Computed values

At the SevenNet-l3i5 (machine-learned potential) level, Ta3NbCo4P4 [Pm] shows a G_VRH of 78.66 GPa, a Young's modulus (Voigt–Reuss–Hill average) of 212.9 GPa, an ω_max(Γ) of the simulation cell of 374.7 cm-1, a ΔE_mix vs. Pnma TaCoP and Pnma NbCoP of -1.193 meV/atom, a polycrystalline Poisson's ratio ν (Hill average) of 0.353 and a polycrystalline longitudinal sound velocity of 5.678 km s⁻¹.
At the r2SCAN level, monoclinic ordered PbSnS0.5Te1.5 [C2/m] shows a length of lattice vector a of 7.740 Å, a lattice constant b of 4.467 Å, a lattice constant c of 14.78 Å, a crystallographic density D_x of 7.039 g cm⁻³, a mean nearest-neighbour (NN) spacing of 3.120 Å and a mean Te–neighbor distance (6 nearest neighbors) of 3.201 Å.
At the optB88-vdW level, V_Ba^{×} in tetragonal Ba2Mg3AlGe4 [P-4m2] (periodic cell with 30 atoms) shows an electronic density of states near the Fermi level (within about 0.4 eV) of 0.242 states/eV per atom.
According to PBEsol, a (010) slab of orthorhombic La2AlSi [Amm2] (11.2 Å thick film) has an electronic density of states near the Fermi level (within about 0.2 eV) of 1.002 states/eV per atom.
At the PBEsol level, a (10-10) slab of hexagonal Nb2ZnAl3 [P63/mmc] (4.4 Å thick film) shows an E_vac − E_F of 4.4 eV.
At the r²SCAN+rVV10 level, orthorhombic Co4Ni3 [Immm] shows a magnetic moment of 1.4 μ_B/atom.
At the sX-LDA level, tetragonal Fr2NiO2 [I4/mmm] shows a calculated widest gap in the density of states around E_F of 3.167 eV, a calculated E_LUMO − E_HOMO of 3.167 eV and a highest spin magnetic moment among all atomic sites of 1.654 Bohr magnetons.
According to r2SCAN, the (11-20) surface of BaAgZn2 [R-3m] (6.7 Å film) has a surface energy γ of 0.7 J/m².
At the TASK level, a (010) slab of orthorhombic CrGa2Sb2 [Ibam] (17.5 Å thick film) shows a magnetic moment of 0.6 μ_B/atom.
At the HSE06 level, a (110) slab of monoclinic Sc2Zr2O7 [C2/m] (10.6 Å thick film) (remark: doubtful: the cells may differ in a second way, such as a distortion that only some of them made, so their differences needn't come from the stated change) shows a calculated minimum direct band gap of 5.580 eV.
At the PBEsol level, a (110) slab of Heusler Ni2MnIn (4.2 Å thick film) shows a mean nearest-neighbour (NN) spacing of 2.467 Å, a slab thickness between the outermost nuclei of 2.761 Å and a smallest interatomic separation of 2.410 Å.
At the HSE06 level, Sb_Ti^{×} in hexagonal Hf3Ti2Sb3 [P63/mcm] (32-atom cell, μ_i = μ_i(pure element)) (remark: doubtful: it includes the strain energy of another functional's geometry) shows a defect formation enthalpy ΔH_f of 3.6 eV.
According to PET-OMAD-S (machine-learned potential), orthorhombic Ir6Rh6TiAl3 [Fmm2] has a B_0 of 258 GPa.
According to HSE06, V_Sn^{×} (next to 1 Ge and 3 Si) in triclinic ordered Sn0.125Ge0.3125Si0.5625 [P1] (32-atom cell, μ_i = μ_i(pure element)) (remark: doubtful: it includes the strain energy of another functional's geometry) has a defect formation enthalpy ΔH_f of 2.2 eV.
According to PBEsol, Bi_Sn (site 1 of 2) in monoclinic ordered Sn0.2Ge0.8 [Cm] (sublattice concentration 1/6) has an electronic density of states near the Fermi level (within about 0.4 eV) of 0.174 states/eV per atom.
At the PBEsol level, a (101) slab of tetragonal La2Pd2Ge [P4/mbm] (10.6 Å thick film) shows a surface energy γ of 1.1 J/m².
According to HISS, Hf5Si4 [P41212] has an electronic density of states near the Fermi level (within about 0.4 eV) of 0.394 states/eV per atom.
At the DD-r²SCANH level, Ti_Zr in triclinic ZrBr2I2 [P-1] (sublattice concentration 1/6) shows a calculated widest gap in the density of states around E_F of 3.078 eV and a calculated E_LUMO − E_HOMO of 3.078 eV.
At the r2SCAN level, a neutral Pt vacancy (7-fold site) in Ca3Pt7Zn2 [C2/m] (36-atom cell) shows an electronic density of states near the Fermi level (within about 0.4 eV) of 0.455 states/eV per atom.
At the r2SCAN level, the (110) surface of Rh4Pt5Zn [P4/mmm] (5.8 Å film) shows an E_vac − E_F of 5.3 eV.
At the HSE06 level, monoclinic BAl4PAs4 [Cm] shows a calculated band gap of 1.2 eV.
At the PBEsol level, monoclinic Ru4Ir3RhCo6 [Pm] shows an electronic density of states near the Fermi level (within about 0.4 eV) of 1.216 states/eV per atom, a spin polarisation of the electronic states near the Fermi level of -20.59 %, a highest spin magnetic moment among all atomic sites of 1.798 Bohr magnetons and a ΔE_mix vs. R3m Ru2Rh2Co3 and R3m Ru2Ir2Co3 of -1.872 meV/atom.
According to PBEsol, tetragonal Ti2CoGa [P4/mmm] has an electronic density of states near the Fermi level (within about 0.4 eV) of 1.026 states/eV per atom.
At the r2SCAN level, monoclinic In7P2Sb5 [Cm] shows a length of lattice vector a of 7.807 Å, a lattice constant b of 4.508 Å and a lattice constant c of 25.91 Å.
At the LDA level, Al substituting for Ge in Ni5GeSi [P4/mmm] (1 in 4) (remark: doubtful: it includes the strain energy of another functional's geometry) shows a substitution energy of -0.7 eV.
At the PET-OMAD-S+D3(BJ) (machine-learned potential) level, ullmannite-type IrBiSe shows a formation energy from the elements of -0.3 eV per atom.
According to N12, tetragonal Mg2AuIn [P4/mmm] has an electronic density of states near the Fermi level (within about 0.4 eV) of 0.349 states/eV per atom.
According to PBEsol, Sn_Sb (next to 2 Au and 3 Se) in monoclinic AuSb3Se3 [P21/m] (sublattice concentration 1/12) has an electronic density of states near the Fermi level (within about 0.4 eV) of 0.354 states/eV per atom.
According to SevenNet-l3i5 (machine-learned potential), orthorhombic Mn2SeSO8 [Amm2] has a B_0 of 53 GPa.
At the r2SCAN level, trigonal Pt3Au2 [P-3m1] shows an electronic density of states near the Fermi level (within about 0.4 eV) of 0.881 states/eV per atom.
At the r2SCAN level, the (100) surface of Ca2Ir2Ga [Immm] (8.0 Å film) shows an electronic density of states near the Fermi level (within about 0.2 eV) of 0.709 states/eV per atom.
At the r2SCAN level, monoclinic Sr2ZnNAs [P21/m] shows an average electron effective mass of 0.69 m0.